First-principles data

formula & symmetry & case & measured & theory & remark & result \\
\hline
Y2Sc4InN7 & R3m & +3% biaxial strain in the (11-20) plane & - & GGA-PBE & - & calculated smallest direct gap 0.786 eV \\
Al₂NiRu & P4mm, #99 & under uniaxial strain of +1.5% in the [001] direction, other dimensions fixed & - & RPBE & - & density of states within about 0.4 eV of the Fermi level 0.490 states/eV per atom; energy relative to the unstrained cell 2.753 meV/atom; uniaxial stress, positive in tension 4.170 GPa \\
MoTiN₂ & P6̄m2, #187 & +1.2% uniaxial strain parallel to [11̄00] & - & GGA-PBE & - & mean transverse strain -0.314 % \\
MoS2 & - & sheet, +0.8% biaxial strain in its plane & - & revPBE & - & ionization potential 5.84 eV \\
Sc3InN4 & R-3m & +0.8% biaxial strain in the (0001) plane & - & GGA-PBE & - & lattice constant a 3.266 Å; lattice constant c 31.33 Å; density 5.264 g/cm³; mean distance to the nearest neighbour 2.279 Å; shortest distance from N to its first shell of neighbours 2.258 Å; longest distance from N to its first shell of neighbours 2.340 Å \\
Ta₂NbTi₂C₅ & R3m, #160 & -1% uniaxial strain parallel to [11̄00] & - & GGA-PBEsol & - & volume 10.5 Å³ per atom \\
TiSi5C6 & P3m1 & - & - & GGA-PBE & - & elastic constant C33 468.9 GPa; elastic constant C44 39.79 GPa \\
cubic NiO & - & ε_biax = +2.4% in the (001) plane & unstrained NiO (Fm-3m): ordered moment 1.81 μB (single crystal, for Ni, spin moment gS, neutron diffraction) & WC & not the ground state; doubtful & density of states within about 0.2 eV of the Fermi level 0.601 states/eV per atom; mean Fermi velocity 3.207 10⁵ m/s; largest spin moment on one atom 1.364 μB \\
SnHfSrPbO₆ & Pmmm, #47 & under 3 GPa pressure & - & SCAN & doubtful & mean electron mass 0.53 electron masses \\
PtNi3Si4 & Pmc21 & -1.5% biaxial strain in the (001) plane & - & PET-MAD-S 1.6 (machine-learned potential) & - & energy relative to the unstrained cell 4.019 meV/atom; mean in-plane stress, positive in tension -3.421 GPa \\
Co₄MoNb & F4̄3m, #216 & under uniaxial strain of +3% in the [111] direction, other dimensions fixed & - & GGA-PBEsol & doubtful & energy relative to the unstrained cell 13.17 meV/atom \\
In₂Sc₃Sr₃C₂ & P4̄m2, #115 & - & - & PET-OMat-S (machine-learned potential) & - & energy of formation -0.11 eV per atom \\
Al₃ScO₆ & R3, #146 & +3.6% uniaxial strain parallel to [0001] & - & LDA & - & calculated band gap 5.07 eV \\
Ru₃Mn₃Ge₂ & Amm2, #38 & with the lattice vectors of Mn₃Co₃Ge₂ & - & GGA-PBE & - & density of states within about 0.2 eV of the Fermi level 0.938 states/eV per atom; spin polarisation near the Fermi level 10.53 %; largest spin moment on one atom 2.048 μB \\
WInO₂ & R3̄m, #166 & - & - & LDA & - & density of states within about 0.2 eV of the Fermi level 0.387 states/eV per atom \\
Ca3PCl3 & Pm-3m & - & - & GGA-PBE & doubtful: it includes the strain energy of another functional's geometry & energy of formation -2.05 eV per atom \\